La3Pd (Cmcm, orthorhombic), neutral Pd monovacancy, 24-atom cell, Pd-rich / r²SCAN+SOC (remark: doubtful: it includes the strain energy of another functional's geometry) / formation energy: 2.02 eV
Mo2Se3Te (Pm, monoclinic), neutral Se monovacancy (site 1 of 3), 24-atom cell, from the pure elements / r²SCAN+D3(BJ) / formation energy: 3.36 eV
Ge7SiC4 (P3m1, trigonal), neutral C monovacancy (site 1 of 4), 36-atom cell, from the pure elements / PBEsol / formation energy: -3.50 eV
Mg3TiTa3N8 (R-3m, rhombohedral), neutral interstitial Mg, 30-atom cell, from the pure elements / rev-vdW-DF2 (remark: doubtful: it includes the strain energy of another functional's geometry) / formation energy: -2.84 eV
Y6Rh5Ga (C2/m, monoclinic), neutral C interstitial, 24-atom cell, from the pure elements / SevenNet-0 (machine-learned potential) / formation energy: 0.99 eV
ScSeS (P-1, triclinic), neutral Se monovacancy, 36-atom cell, from the pure elements / PBEsol / formation energy: 0.31 eV
In4Ga2AlAs7 (Cm, monoclinic), neutral interstitial Ga, 42-atom cell, from the pure elements / PBEsol / formation energy: 1.93 eV
ScCuZnAl (F-43m, cubic), neutral Sc-on-Zn antisite, 32-atom cell, from the pure elements / PET-OMat-S (machine-learned potential) / formation energy: 1.07 eV
VMo5Ge2 (P-4m2, tetragonal), neutral O interstitial, 32-atom cell, from the pure elements / HSE06 (remark: doubtful: it includes the strain energy of another functional's geometry) / formation energy: 1.03 eV
Ti4Pd5Zn (P4/mmm), neutral Zn-on-Ti antisite (site 1 of 2), 40-atom cell, from the pure elements / BEEF-vdW (remark: doubtful: it includes the strain energy of another functional's geometry) / formation energy: -0.21 eV
CaPdNi2 (R-3m, rhombohedral), neutral Pd monovacancy (6-fold site), 36-atom cell, from the pure elements / r²SCAN+rVV10 (remark: doubtful: it includes the strain energy of another functional's geometry) / formation energy: 2.39 eV
Lu2Si2O7 (P21/m, monoclinic), neutral O monovacancy (site 5 of 5), 44-atom cell, from the pure elements / r²SCAN+rVV10 / formation energy: 6.33 eV